Simulation summary

With PBE+D3(BJ), we obtain for In2SeS (P6_3mc) an electron effective mass m* of 0.11 m0.

With HSE06@PBE, we obtain for a GeSiN2O(010) slab (Cc) (11.4 Å thick layer) a calculated lowest direct bandgap of 3.746 eV.

Calculations on a CdMgSSe(11-20) slab (P3m1) (4.2 Å thick layer) with r2SCAN meta-GGA yield a mean nearest-neighbour (NN) spacing of 2.430 Å, an extent of the slab's atomic coordinates along the surface normal of 2.494 Å and a minimum distance between any two atoms of 2.374 Å.

With B3LYP, we obtain for a Fe_{Zn} center (site 2 of 2) in Zn3Mg2O5 (Imm2) (substituted fraction x = 1/9) a calculated largest energy gap near the Fermi level of 1.524 eV, a calculated ε(lowest unoccupied) − ε(highest occupied) of 0.955 eV, a total magnetic moment per cell of 4.021 Bohr magnetons and a largest atomic spin magnetic moment of 3.534 Bohr magnetons. Measurements on Zn0.6Mg0.4O (alloy, wurtzite, P63mc) find an optical gap of 4.35 eV (film, 298 K, direct-gap plot, excitonic edge, barrier layer, optical transmittance).

With MS2, we obtain for Al2KRbF8 (Cmmm) (remark: doubtful: it includes the strain energy of another functional's geometry) a ΔH_mix relative to KAlF4 (P4/mbm) and RbAlF4 (P4/mbm) of 1.646 meV atom⁻¹.

Calculations on a sheet of W4SSe7 (Cm) (2-layer) with rev-vdW-DF2 yield an electron effective mass m* of 0.64 m0.

With DFT (PBE), we obtain for BeLiAs (P4/nmm) a calculated lowest direct bandgap of 1.305 eV.

Calculations on a sheet of Bi4S3Se3 (Pm) (thickness 1 layer) with PBE0@PBE yield a calculated lowest direct bandgap of 2.404 eV.

Calculations on Ga substituting for Ge in Si7Ge (Cm) (1 in 4) with DFT-LDA (remark: doubtful: it includes the strain energy of another functional's geometry) yield a substitutional energy of 0.50 eV.

With WC, we obtain for SiGe3 (P-4m2) (remark: doubtful: it includes the strain energy of another functional's geometry) an enthalpy of mixing ΔH_mix with respect to pure Fd-3m germanium and Fd-3m silicon of 11.49 meV atom⁻¹.

With r²SCAN+rVV10, we obtain for a sheet of 1T-HfS2 (P-3m1) (3-layer) a calculated band-gap energy of 1.44 eV. In the lab, bulk HfS2 (P-3m1) shows a band gap of 1.96 eV.

With DFT-LDA, we obtain for an AlRu2Nb(110) slab (P4/mmm) (8.7 Å thick layer) a near-Fermi-level density of states (DOS, window half-width ≈ 0.2 eV) of 0.535 states/eV per atom.

With HSE06 hybrid DFT, we obtain for MoWSe2Te2 (P3m1) a calculated largest energy gap near the Fermi level of 0.978 eV and a calculated ε(lowest unoccupied) − ε(highest occupied) of 0.978 eV.

Calculations on a ZnCdTe2(11-20) slab (P3m1) (9.0 Å thick layer) with HSE06 hybrid DFT yield a calculated band-gap energy of 2.52 eV.

Calculations on the (100) surface of BaHCl (P4/nmm) (6.5 Å film) with DFT (PBE) yield an ionization potential (IP) of 4.42 eV.

Calculations on a CaPbO2(100) slab (Pmma) (7.4 Å thick layer) with RPBE+D3 (remark: doubtful: it includes the strain energy of another functional's geometry) yield a specific surface energy of 0.53 J m-2.

Calculations on a CsO3Cl(100) slab (Pmn2_1) (6.6 Å thick layer) with HSE06@PBE yield a calculated lowest direct bandgap of 6.717 eV.

Calculations on a Cd2MgO3(10-10) slab (P-3m1) (11.2 Å thick layer) with DFT (PBE) yield a mean nearest-neighbour (NN) spacing of 2.164 Å, an extent of the slab's atomic coordinates along the surface normal of 10.11 Å and a minimum distance between any two atoms of 1.977 Å.

Calculations on a sheet of Sb2Te3 (R-3m) (3 layers) with revPBE+D3(BJ) yield an ionization potential (IP) of 3.71 eV.

With DFT (PBE), we obtain for a TiN(001) slab (4.2 Å thick layer) a near-Fermi-level density of states (DOS, window half-width ≈ 0.2 eV) of 0.556 states/eV per atom.

Calculations on a Zn_{In} center (next to 3 As and 1 P) in In5P3As2 (Imm2) (Zn doping level: 20%) with DFT (PBE) yield a lattice constant a of 4.180 Å, a b of 21.09 Å, a unit-cell parameter c of 5.939 Å, a mean distance between the dopant and its 4 nearest neighbours of 2.467 Å and a ΔV/V (per-atom volumes) of -4.803 %.

Calculations on Ga2BP3 (Pm) with PW91 yield a calculated band-gap energy of 0.78 eV.

With DFT (PBEsol), we obtain for a HfSiO4(100) slab (P-42_1m) (4.5 Å thick layer) a calculated lowest direct bandgap of 5.068 eV.

Calculations on Mo2WTaSi8 (Cmm2) with DFT (PBEsol) (remark: without LO-TO splitting) yield a highest-frequency Γ mode without LO–TO splitting of 418 cm⁻¹.

Calculations on the (100) surface of BaZnPF (P4/nmm) (8.3 Å film) with r2SCAN meta-GGA yield a CBM depth below vacuum of 2.42 eV.

With r2SCAN meta-GGA, we obtain for a (100) film of MoTiSi2 (~8 Å thick, indexed on the ordered crystal's axes, outermost Ti replaced by Zr) a near-Fermi-level density of states (DOS, window half-width ≈ 0.2 eV) of 0.576 states/eV per atom.

Calculations on Ag2Na2SeS (P4mm) with DFT-LDA yield a lattice constant a of 4.063 Å, a unit-cell parameter c of 6.996 Å, a crystal density of 5.360 g cm⁻³, a mean nearest-neighbour (NN) spacing of 2.717 Å and an average bond length from S to its 9 closest atoms of 2.791 Å.

Calculations on the (0001) surface of hcp Zn (P63/mmc) (9.9 Å film) with PBE+D3(BJ) (remark: doubtful) yield a near-Fermi-level density of states (DOS, window half-width ≈ 0.2 eV) of 0.180 states/eV per atom.

Calculations on HfTiCN (R3m) with MACE-MPA-0 (machine-learned potential) yield a mean atomic volume of 11.0 Å³/atom.

Calculations on the (11-20) surface of Zn4S3Se (P3m1) (3.8 Å film) with HSE06 hybrid DFT yield a calculated lowest direct bandgap of 4.173 eV.

Calculations on a Zr_{Sc} center in wolframite-type TaScO4 (P2/c) (substituted fraction x = 1/4) with PET-OMat-S (machine-learned potential) yield a substitutional energy of 0.83 eV.

With PET-OMAD-S (machine-learned potential), we obtain for defect chalcopyrite Ga2CdTe4 (I-4) a highest zone-center phonon frequency of the computed cell of 216.4 cm⁻¹.